When W-site Nb (NbW) in orthorhombic WO2Cl2 in Pmc21, No. 26 (equilibrated with the crystal's decomposition phases) is calculated with r2SCAN+rVV10 with HSE06 band edges, the defect formation energy at the valence band maximum (q = 0) is 2.26 eV and the defect formation energy at the valence band maximum (q = -1) is 3.34 eV. When triclinic Rb4CmF10 in P-1, No. 2 is calculated with r²SCAN, the effective electron mass along a direction 2° from [010] is 14 mₑ. We ran r²SCAN on tetragonal Pt4IrNi4 in I4/mmm, No. 139 and found that its EFG asymmetry parameter η at the Ni site is 0.39, its Ir-site V_zz is 13.4 ×10²¹ V/m² and its EFG asymmetry parameter η at the Ir site is 0.00. When Fr2LiAmCl6 in Fm-3m is calculated with r2SCAN+rVV10, the μ_0M_s is 0.24 T. When Zr2I3Cl3 in P-62m is calculated with r2SCAN+rVV10 shifted to the HSE06 gap, the linear absorption coefficient (direct transitions, 589 nm) is 19 per μm. When tetragonal Au2LaSi2 in I4/mmm, No. 139 is calculated with r²SCAN, the La-site V_zz is -0.21 ×10²¹ V/m², the absolute value of the nuclear quadrupole coupling constant of lanthanum is 1.06 MHz, the highest NQR transition frequency for La is 0.227 MHz, the Au-site V_zz is -12.3 ×10²¹ V/m² and the EFG asymmetry parameter η at the Au site is 0.00. We ran MS2 on tetragonal Cu2Sb in P4/nmm, No. 129 and found that its E_f is 0.0 eV/atom. In experiments on Cu2Sb (P4/nmm), the formation enthalpy is -12.6 kJ/mol (298 K). We ran r2SCAN+rVV10 on orthorhombic KCs2Te3 in Cmcm, No. 63 and found that its visible transmittance T_vis at a film thickness of 10 nm is 86 %. We ran r2SCAN+rVV10 on rhombohedral IrNiCa2 in R3m, No. 160 and found that its absolute value of the nuclear quadrupole coupling constant of iridium is 177 MHz and its highest NQR transition frequency for Ir is 88.6 MHz. When monoclinic Al2La4S in C2/m, No. 12 is calculated with r²SCAN, the absolute value of the nuclear quadrupole coupling constant of sulfur is 0.779 MHz and the highest NQR transition frequency for S is 0.392 MHz. We ran r2SCAN + spin-orbit coupling on orthorhombic Ru5V7 in Cmmm, No. 65 and found that its magnetocrystalline anisotropy constant is 0.061 MJ/m³ and its E_MCA is 0.0087 meV per magnetic atom. When Ga on V's site in GaVO4 in C2/m is calculated with r2SCAN with HSE06 band edges (remark: further charges may be stable), the classical barrier height E_b for radiationless electron capture at defect charge -1 is 0.18 eV. We ran r2SCAN+rVV10 on the 193Ir Mössbauer spectrum of AuIrF6 in P-1 and found that its Ir quadrupole splitting is -4.71 mm/s, its Ir-site V_zz is -27.9 ×10²¹ V/m² and its EFG asymmetry parameter η at the Ir site is 0.77. We ran r2SCAN+rVV10 with HSE06 band edges on Te-site Sn (SnTe) in orthorhombic Te2SO7 in Pmn21, No. 31 (under the most favorable growth conditions for the defect) (remark: further charges may be stable; The perfect crystal gains by a distortion that a defect or a carrier set off in another calculation, so it is probably unstable at 0 K, and these numbers are for the undistorted form) and found that its defect formation energy at mid-gap is 0.50 eV. We ran HSE06 + spin-orbit coupling on holes in monoclinic Ti2PbO6 in C2/m, No. 12 and found that its thermopower at 600 K for a doping level of 1e+18 cm⁻³ is 755 μV/K, its thermopower at 600 K for a doping level of 1e+19 cm⁻³ is 556 μV/K, its thermopower at 600 K for a doping level of 1e+20 cm⁻³ is 358 μV/K and its thermopower at 600 K for a doping level of 1e+21 cm⁻³ is 168 μV/K. We ran r2SCAN shifted to the HSE06 gap on triclinic Ag7YF12 in P-1, No. 2 and found that its long-wavelength index of refraction is 1.92, its electronic dielectric constant is 3.71, its RI at 589 nm is 2.12, its long-wavelength refractive-index anisotropy is 0.403, its birefringence (λ = 589 nm) is 1.096 and its energy at which direct absorption first reaches 1 per micrometre is 1.85 eV.